When YCrVO7 (P1) is calculated with r²SCAN+U, the net moment is 0.00 μB per atom.
When ZrOsBe (P-62m) is calculated with r2SCAN, the theoretical band gap is 0.00 eV.
When FeSnO3(OH) (Pmc21) is calculated with r²SCAN+U, the energy of formation is -1.61 eV per atom.
When ZrGeTe3 (Pnma) is calculated with HSE06, the theoretical least direct gap is 0.42 eV.
We ran r2SCAN on KSr4B3N6 (Im-3m) and found that its volume is 16.5 Å³ per atom.
We ran r²SCAN+rVV10 on CrTiO4 (Cmmm) and found that its density is 4.57 g/cm³, its energy above competing phases is 51 meV/atom, its cohesive energy is 6.10 eV/atom and its states at Fermi level is 0.14 per eV per atom.
When Ca3Pb3Ir2O12 (P1) is calculated with r2SCAN, the net moment is 0.00 μB per atom.
When TiFe2Si2 (Pbcm) is calculated with r2SCAN, the largest atomic moment is 2.13 μB, the magnetisation is 0.00 T, the size of the spin polarisation at Fermi level is 0.0 % and the lead of parallel spins over the best other order is -57 meV per magnetic atom.
When FeInS3 (Cmcm) is calculated with r2SCAN, the volume is 20.4 Å³ per atom.
When C14 Laves phase TaFe2 is calculated with r2SCAN, the net moment is 1.44 μB per atom.
When GdPtCuZn3 (R3m) is calculated with r²SCAN+rVV10, the volume is 15.2 Å³ per atom.
When Lu2SiO4S (P4/nmm) is calculated with PBE, the net moment is 0.00 μB per atom.
We ran r2SCAN on Sr2CoTeO6 (P21/c) and found that its energy of formation is -2.13 eV per atom.
We ran r2SCAN on LaRhSiH (P4/nmm) and found that its density is 6.66 g/cm³, its energy above competing phases is -21 meV/atom, its cohesive energy is 5.10 eV/atom and its states at Fermi level is 0.42 per eV per atom.
We ran r2SCAN on MnCuAu (Pnma) and found that its density is 11.85 g/cm³, its energy above competing phases is 47 meV/atom, its cohesive energy is 3.70 eV/atom and its states at Fermi level is 0.32 per eV per atom.
We ran r²SCAN+D4 on Y2CI2 (P-3m1) and found that its density is 5.39 g/cm³ and its energy above competing phases is -4 meV/atom.